| compound | symmetry | lab value | method | result |
|---|---|---|---|---|
| K3AgF4 | Pm-3m, no. 221 | - | r²SCAN | mass density 3.56 g cm⁻³; formation energy with respect to competing phases 27 meV atom⁻¹; atomization energy per atom 3.58 eV per atom |
| Li2ZrBr6 | P-31m | - | rev-vdW-DF2 | mass density 4.05 g cm⁻³; formation energy with respect to competing phases -20 meV atom⁻¹ |
| chalcopyrite CuFeS2 | - | density 4.088 g/cm³ (chalcopyrite, at STP) | r2SCAN+rVV10 | mass density 4.29 g cm⁻³; atomization energy per atom 4.33 eV per atom |
| K4BeAs2 | R-3m, no. 166 | - | r²SCAN | mass density 2.18 g cm⁻³; formation energy with respect to competing phases -67 meV atom⁻¹; atomization energy per atom 2.41 eV per atom |